Calculated properties

r²SCAN gives Hg4CdSe2Te3 (C2/m) (P = 1.5 GPa) an atomic volume of 26.0 Å³ per atom. r²SCAN gives Ni2PdCuMn2 (P4/mmm) (P = 4 GPa) a magnetic moment of 1.58 μB per atom. PBEsol+D3 gives CO2 (P4_2/mnm) (P = 2 GPa) a computed direct gap Eg,dir of 7.241 eV. rVV10 predicts that C7H5Cl2NO2 (P-1) (remark: doubtful) has an electron effective mass of 3.47 m0. HSE06 gives Na2HCl (P4/mmm) a lattice constant a of 3.823 Å, a cell length c of 5.392 Å, a mass density of 1.738 g/cm3 and a mean nearest-neighbour (NN) spacing of 2.696 Å. r²SCAN gives Al7Co2Mn2 (C2/m) ((001) biaxial strain, ε = +1%) a magnetic moment of 0.61 μB per atom. PBEsol gives Ni2LaMgAs2 (P-3m1) a formation enthalpy of -0.82 eV per atom. HSE06 gives Ba2MnP2O8 (C2/m) (-1.6% biaxial strain in the (001) plane) a largest on-site spin moment of 4.330 μB, an E(ε) − E(0) of 4.011 meV/atom and a direction-averaged in-plane stress σip (positive for tension) of -2.496 GPa. vdW-DF3-opt2 gives WSi3C4 (R3m) a density of states N(E) averaged over approximately EF ± 0.2 eV of 0.217 states/eV per atom. PBEsol gives LaCoRhPt3 (Imma) (remark: not the ground state) a S-wave velocity of the polycrystalline material of 2.305 km s⁻¹ and a Debye characteristic temperature from elastic data of 298.0 K. HSE06 predicts that ordered Rb0.5K2.5P (P3m1) has a formation enthalpy of -0.22 eV per atom. PET-OMat-S (machine-learned potential) predicts that LaSiBi2 (P4/mmm) (remark: without LO-TO splitting) has a highest optical phonon frequency at Γ of 148 cm^-1.